Task: estimate the DFT-PBE result for a sheet of Sb4SeTe5 (+2% biaxial strain in its plane).
Answer: lowest zone-centre optic mode frequency (negative when imaginary) 34.46 cm⁻¹

Q: What does DFT (LDA) give for TaTe2 (P63/mmc)?
A: The lowest zone-centre optic mode frequency (negative when imaginary) is 28.54 cm⁻¹.

Q: What does DFT-PBEsol give for KBaTiNbO6 (F-43m)?
A: The lowest zone-centre optic mode frequency (negative when imaginary) is -170.2 cm⁻¹.

Q: What does PET-OMat-S (machine-learned potential) give for HfZr2Ni3 (Amm2)?
A: The lowest zone-centre optic mode frequency (negative when imaginary) is 70.25 cm⁻¹.

Task: estimate the DFT-r2SCAN result for Ba2OBr2 (Ibam) (using the Ba2OI2 cell parameters).
Answer: lowest zone-centre optic mode frequency (negative when imaginary) 24.80 cm⁻¹

Q: What does MACE-MPA-0 (machine-learned potential) give for Co2ZrTi2 (I4/mmm) (remark: doubtful: it relaxed to a cell whose proportions differ from the given one's by over 8%)?
A: The lowest zone-centre optic mode frequency (negative when imaginary) is 88.12 cm⁻¹.

Q: What does MACE-MPA-0 (machine-learned potential) give for YAlN2 (P3m1)?
A: The lowest zone-centre optic mode frequency (negative when imaginary) is 45.74 cm⁻¹.

Q: What does DFT-PBEsol give for K4PI (R-3m)?
A: The lowest zone-centre optic mode frequency (negative when imaginary) is 42.52 cm⁻¹.